First-principles data

We ran r2SCAN meta-GGA on Al₂LuO₆Y [P4/mmm] (on the lattice of LaYAl2O6) and found that its mean electron effective mass is 0.49 electron masses.

When N₈Si₅Zr [I4̄] is calculated with GLLB-SC, the mean electron effective mass is 0.43 electron masses.

When Ba₂O₆PbZr [I4/m] is calculated with DFT (PBEsol), the mean electron effective mass is 0.37 electron masses.

When ordered WS₀.₂₅Se₁.₇₅ [P3m1] (-2% uniaxial strain along [11-20]) is calculated with GFN1-xTB (tight binding) (remark: doubtful), the mean electron effective mass is 0.66 electron masses.

We ran DFT-LDA on ordered CsCdSbSe₀.₅S₂.₅ [Cm] and found that its mean electron effective mass is 0.29 electron masses.

When InO₃Sc [R3̄] is calculated with r2SCAN meta-GGA, the mean electron effective mass is 0.45 electron masses.

When ordered In₀.₂₅Ga₀.₇₅Se₀.₇₅S₀.₂₅ [P3m1] is calculated with DFT-LDA, the mean electron effective mass is 0.09 electron masses.

We ran AM05 on LaNbO₆Pb₂ [C2/m] and found that its mean electron effective mass is 0.35 electron masses.

When Cd₂HgMg₂Te₆Zn [C2] (+1% biaxial strain in the (100) plane, other dimensions held) is calculated with r2SCAN meta-GGA, the mean electron effective mass is 0.12 electron masses.

When Ga5Al3N8 [Cm] (-2% uniaxial strain along [001]) is calculated with DFT (PBEsol), the mean electron effective mass is 0.23 electron masses.

When rock-salt AgCl (at 4 GPa) is calculated with DFT (PBEsol), the mean electron effective mass is 0.25 electron masses. Experimentally, AgCl (Fm-3m) at ambient pressure has an electron mass of 0.431 m_e (polaron mass, low temperature, cyclotron resonance).

We ran WC on rock-salt BrK and found that its mean electron effective mass is 0.38 electron masses. When it is measured, the electron mass is 0.7 m_e (polaron mass, cyclotron resonance).